Computed values

4H-SiC, vanadium substitutional on Si neighboring a Si-on-C antisite, 4H polytype, charge 0, spin 1/2, on the quasi-cubic site of C and the quasi-cubic site of Si, about C1 symmetry, nucleus: Si with 3 C at 1.88 to 1.89 Å and 1 Si at 2.19 Å, 3.77 Å from the atom with the most spin by DFT-HSE06 (remark: the isotropic part lacks core polarization) -> isotropic ²⁹Si hyperfine coupling a -15.7 MHz, axial ²⁹Si hyperfine coupling b (A∥ = a + 2b) -1.50 MHz
Sc at the Σ9 (221)[1-10] symmetric tilt grain boundary in bcc Mo, one solute atom per 0.89 nm² by DFT-r2SCAN (remark: only its sign was checked against measurements) -> Rice-Wang change in the work of separation per solute atom (negative if embrittling) (solute at its most stable site on either fracture surface) -0.31 eV, change in the work of separation per area (solute at its most stable site on either fracture surface) -0.06 J/m²
(101) surface of α-cristobalite SiO₂ with 4.9 Q³ silanols/nm², band of the bend of OH bonded to Ru (one mode per cell) at the reacting site after the step O-Ru(C5H5)* + H2O → O-Ru(OH)* + CpH (earlier: RuCp2 binds at O-H and loses Cp as CpH), 1.6 nm² cell by rev-vdW-DF2 (remark: such values missed their lab check in r2SCAN+rVV10; the product may have lower forms) -> harmonic wavenumber 857 cm-1
grain boundary diffusion of Sb along the Σ5 (210)[001] symmetric tilt grain boundary in fcc Rh by DFT-PBEsol (remark: the same calculation in r2SCAN missed its lab check) -> activation energy including any defect formation (along [001]) 2.12 eV, activation energy including any defect formation (along [1-20]) 2.88 eV, activation energy in the easiest direction minus the bulk's -1.58 eV, activation energy in the easiest direction minus the bulk's, plus the segregation energy -2.37 eV
hexagonal Pd₂Si in P-62m, vacancy-assisted Pt migration, on Pd's site, paired with a vacancy of Pd by optB86b-vdW on r2SCAN geometries (remark: not checked against measurements) -> solute-vacancy binding energy (positive if they attract) 0.15 eV
cubic IrAl in Pm-3m, Si substitutional on Al by RPBE on r2SCAN geometries (remark: not checked against measurements) -> solution energy (against bulk Si and bulk Al) 1.41 eV
HCl-modified H-Si(111) (originally one H on each top Si, 5.2 HCl/nm² added), recoil ejection of SiCl3 from the surface, kick along the outward normal to the group SiCl3 as a whole, which has 1 Si-Si bond to the surface and whose Si lies 1.72 Å below the highest atom, 1.15 nm² cell at 0 K, one trajectory after a recoil of 6.102 eV, the departing fragment being the kicked atoms with any ligands that hung on them, less any that have broken away by r2SCAN molecular dynamics -> rise of the departing fragment (at 18.39 fs) 0.54 Å, rise of the departing fragment (at 35.99 fs) 1.02 Å, rise of the departing fragment (at 55.79 fs) 1.52 Å, rise of the departing fragment (at 77.79 fs) 2.02 Å, rise of the departing fragment (at 104.19 fs) 2.52 Å, rise of the departing fragment (at 137.19 fs) 3.01 Å
clean Ir(111) surface, N atom (in C8H20N2Si; bonded to H, C and Si) of reacted SiH2(NHtBu)2 (split into C8H20N2Si (on Ir) and 2 × H (on Ir)), coverage 0.63 per nm² by PBEsol ΔSCF on r2SCAN+rVV10 geometries (remark: its lab check passed, but had no case like this; other products may be lower) -> core-level N 1s binding energy (from the Fermi level, calibrated to one measured line) 397.79 eV
polar orthorhombic (Pca21) HfO2 with Sc on 12.5% of the cation sites and compensating vacancies on 3.12% of the O sites, clamped to the polar phase's (001) plane at -2% biaxial strain, in its own lowest orientation, one quasi-random Hf28Sc4O62 cell by HSE06 on r2SCAN+rVV10 geometries (remark: not checked against measurements) -> highest filled level relative to the polar Pca21 film's (aligned at the anions) -0.10 eV, lowest empty level relative to the polar Pca21 film's (aligned at the anions) -0.09 eV
short-circuit capacitor model of (001) Hf₀.₅Zr₀.₅O₂ in the monoclinic P21/c structure, contacted on both sides by IrO₂(100) with O termination, 8 cation planes thick, ordered alloy, clamped to the polar phase's lattice, twofold axis a along the polar phase's long axis, rutile IrO2 strained to fit the film, abrupt single-domain model by HSE06 band edges on the r2SCAN+rVV10 line-up (remark: this method missed its lab check) -> electron barrier (mean of both interfaces) 2.87 eV, hole barrier (mean of both interfaces) 2.59 eV
N on O's site near the interface of amorphous Al2O3 on amorphous InGa3Zn2O8, 1.1 Å into the amorphous InGa3Zn2O8 from interface 1, at a site bonded to 2 Ga + 1 In by DFT-HSE06 (remark: one site in one model; its depth differs with its charge; this method missed its lab check) -> isotropic N-14 hyperfine coupling of the atom with the most spin (charge state +4) 49.7 MHz
monoclinic ZrO2 in P21/c, C on O's site next to Y on Zr's site, charge +2, spin 1/2, on the O site with 3 Zr at a mean 2.09 Å, about C1 symmetry, nucleus: Zr with 6 O at 2.04 to 2.32 Å and 1 C at 2.54 Å, 2.54 Å from the atom with the most spin by DD-PBE0 on HSE06 geometries (remark: the sign means little, as η is near 1) -> quadrupole coupling eQVzz/h of ⁹¹Zr 40.3 MHz
Ga adatom on Cu(110) by DFT-PBEsol (remark: the same calculation in r2SCAN+rVV10 missed its lab check on barriers) -> hopping diffusion barrier in the easiest direction 0.258 eV, hopping diffusion barrier in the second easiest direction 0.896 eV, barrier for exchange with a surface atom 0.306 eV
monoclinic HfO2 in P21/c, interstitial Rh, charge 0, spin 1/2, about C1 symmetry by PBEsol on HSE06 geometries (remark: this charge is never the stable one) -> net spin on all the Hf atoms 0.01 electrons, net spin on all the O atoms 0.29 electrons, net spin on all the Rh atoms 0.70 electrons
gaseous SnEtCl3, name: trichloro(ethyl)tin by binary-encounter-Bethe (BEB) theory on G0W0 levels//ωB97X-D3(BJ) (remark: not checked against measurements) -> electron energy at the peak of the ionization cross section 68 eV
aqueous oxidation of the Si-Ge bond of SiH2-Ge on an edge of a ten-atom cage cut from silicon and capped with H, as on a (100) face, with Si elsewhere (a cluster model of SiGe) by peracetic acid, 3 further explicit waters, etchant at 1 mol/L, one-step oxidation by LC-ωPBE-D3(BJ)/SMD//B3LYP-D4 (remark: this method missed its lab check) -> Gibbs energy of the reactant complex relative to the separated reactants (25 °C) 20.1 kJ/mol, Gibbs energy of the product complex relative to the separated reactants (25 °C) -376.1 kJ/mol
beta-Ga₂O₃, Bi substitutional on Ga, on the Ga site with 6 O neighbours at a mean 2.00 Å, net spin 0 μB at charge +2 and 1 μB at charge +1 by DD-r2SCAN + one-dimensional multiphonon theory with HSE06 coupling (remark: from an extrapolated curve; such values missed their lab check badly, and real capture can be far faster) -> direct multiphonon capture cross-section at 300 K (electron capture at charge +2) 1.2e-16 cm²
BaTiO₃-based perovskite alloy with 2 Sr on the Ba sublattice and 2 Zr on the Ti sublattice per 8 formula units, one quasi-random cell, stress-free, space group Cm, pseudocubic axes a ≤ b ≤ c by r2SCAN+rVV10 (remark: not checked against measurements; the cell is polar, so this may be a frozen ferroelectric's response; includes local shifts around the defects) -> ionic polarization from formal charges 21.7 μC/cm²
hydroxylated alpha-phase Al₂O₃ (0001) with 15.3 × 10¹⁴ bridging OH groups per cm², C atom (bonded to 3 H and C; one of 3 alike) of intact adsorbed Ta(NtBu)(NMe2)3, coverage 0.73 per nm² by PBEsol ΔSCF on r2SCAN+rVV10 geometries (remark: not checked against measurements) -> core-level C 1s binding-energy shift (relative to C bonded to 3 H and C in gaseous Ta(NtBu)(NMe2)3) -0.96 eV
Hf silicate Si-O scission by F⁻(aq) (cluster model SiF₃-OHf(OH)₃), 3 further explicit waters, etchant at 1 mol/L, an alternative to the lowest path found, associative path by r2SCAN-D4/SMD//B3LYP-D4 (remark: this method missed its lab check; the metal has fewer neighbors than in many solids, so may react far more easily than its film; the metal may hold too few waters; forms with a further bridge, which can be much lower, were left out) -> Gibbs energy barrier at 25 °C (largest rise from the reactants or any minimum reached first) 43.0 kJ/mol
solid Os(C17H29)(CO)2H (C17H29 has SMILES CC(C)c1c[c-](C(C)C)c(C(C)C)c1C(C)C), molecular crystal, space group C2/c, 4 formula units per primitive cell, hypothetical packing copied from the Ru analogue, an ordered model of a disordered crystal by rev-vdW-DF2 -> density 1.725 g/cm³, lattice constant along the unique axis 15.879 Å, lowest optical phonon wavenumber at Γ 28 cm-1
clean Co(0001) surface, surface Co atom (bonded to 9 Co, and to C and Co of the adsorbate; level with the adsorbate-free surface's top heavy atom; one of 3 alike) beside the adsorbed product of the step CCTBA → CO* + C11H10Co2O5* (CCTBA dissociates at its Co-C bond), coverage 1.19 per nm² by r2SCAN ΔSCF on r2SCAN+rVV10 geometries (remark: its lab check passed, but had no case like this; the product may have lower forms; about the mean of a spin-split line) -> core-level Co 2p3/2 binding-energy shift (relative to the substrate's own line) 0.00 eV, initial-state part of the Co 2p3/2 shift (relative to the substrate's own line) -0.04 eV, final-state (screening) part of the Co 2p3/2 shift (relative to the substrate's own line) 0.04 eV
gaseous Ni(EtCp)2, name: bis(ethylcyclopentadienyl)nickel by G0W0@ωB97X-D3(BJ)//ωB97X-D3(BJ) (remark: not checked against measurements) -> binding energy of occupied level 1 (counted from the highest, with levels of like energy grouped) 6.6 eV, binding energy of occupied level 2 (counted from the highest, with levels of like energy grouped) 8.4 eV, binding energy of occupied level 3 (counted from the highest, with levels of like energy grouped) 8.5 eV, binding energy of occupied level 4 (counted from the highest, with levels of like energy grouped) 8.8 eV, binding energy of occupied level 5 (counted from the highest, with levels of like energy grouped) 8.8 eV, binding energy of occupied level 6 (counted from the highest, with levels of like energy grouped) 9.3 eV
zinc blende GaP, Cr substitutional on Ga, charge 0, spin 3/2, about C3v symmetry, nucleus: P with 4 Ga at 2.35 to 2.36 Å, 5.9 Å from the atom with the most spin, mean of 3 alike by DFT-HSE06 (remark: the isotropic part lacks core polarization) -> isotropic ³¹P hyperfine coupling a 6.37 MHz, axial ³¹P hyperfine coupling b (A∥ = a + 2b) 0.38 MHz
orthorhombic RhSi in Pnma, unsupported 1.28-nm-thick nanosheet with (001) faces, made, 16 atomic layers, both faces Si-terminated and cut 0.93 Å above the next Rh layer, 300 K, current along [100] by RPBE on rescaled r2SCAN geometries (remark: not checked against measurements) -> ballistic conductance per width 3.06 G₀/nm, ballistic conductance per cross-sectional area 0.184 ×10¹⁵ S/m², ratio to the bulk's ballistic conductance per area 1.59, ratio to the bulk's conductivity (at the same constant relaxation time) 1.82
bare Ni(111) surface, ordered monolayer of the carboxylic acid C3H6O2 (R-COOH → RCOO* + ½ H2, R = ethyl), 5.5 molecules per nm², 2 per cell by r2SCAN+rVV10 on rev-vdW-DF2 geometries (remark: not checked against measurements; uncertain by about 0.2 μB) -> change in the ferromagnetic slab's spin moment on coating 0.0 μB per molecule
entrance complex for the MoCl₃ + GeH₃Cl abstraction channel of the gas-phase MoCl₄ + GeH₃ reaction, quartet by PW6B95-D3(BJ)//ωB97X-D3(BJ) (remark: not checked against measurements) -> enthalpy at 298 K relative to the separated reactants -53.4 kJ/mol
HfZrO₄ in Pc, O-site vacancy neighboring a Ga substitutional on Hf, polar orthorhombic phase, Hf and Zr in alternate (001) planes, charge -2, spin 1/2, on the O site with 2 Hf and 1 Zr at a mean 2.11 Å, about C1 symmetry, nucleus: Zr with 7 O at 2.05 to 2.30 Å, with the most spin by PBEsol on HSE06 geometries (remark: hardly checked against measurements for such a metal; the orbital term is left out, and may be large; the isotropic part lacks core polarization) -> axial ⁹¹Zr hyperfine coupling b (A∥ = a + 2b) -11.8 MHz
NbAl3 in I4/mmm, Ag migration by the vacancy mechanism, on Al's site, paired with a vacancy of Al, rich limits set by the pure elements or spontaneous vacancies, ignoring other compounds by DFT-r2SCAN (remark: this method missed its lab check; diffusion in real samples may be far faster) -> activation energy of diffusion with equilibrium vacancies (Nb-rich) 3.45 eV, activation energy of diffusion with equilibrium vacancies (Al-rich) 4.10 eV
clean RuAl(110) surface, ordered monolayer of the alcohol C8H18O (R-OH → RO* + ½ H2, R = octyl), 3.99 molecules per nm², 1 per cell by r2SCAN+rVV10 on rev-vdW-DF2 geometries (remark: not checked against measurements; r2SCAN+rVV10's magnetism here may be an artefact) -> reaction energy per molecule (from the uncoated surface and the gas, negative if favourable) -1.71 eV, work function of the uncoated surface 4.80 eV
F-decorated V_O near the interface of SiO₂ on the polar faces of 4H-polytype SiC, 0.7 Å into the amorphous SiO2 from interface 2, the C face, (000-1), of 4H-SiC against SiO2 by HISS (remark: one site in one model; its depth differs with its charge; the same calculation in HSE06 missed its lab check) -> transition level above valence band of 4H-SiC (0/-1) 2.22 eV
InGaZnO4 in P2/m, W on In's site next to interstitial F, Ga and Zn ordered in rows, charge +1, spin 1/2, on the In site with 6 O at a mean 2.19 Å, about Cs symmetry by DD-PBE0 on HSE06 geometries (remark: sensitive to the k-mesh) -> net spin on all the F atoms 0.00 electrons, net spin on all the Ga atoms 0.00 electrons, net spin on all the In atoms 0.04 electrons, net spin on all the O atoms 0.19 electrons, net spin on all the W atoms 0.77 electrons, net spin on all the Zn atoms 0.00 electrons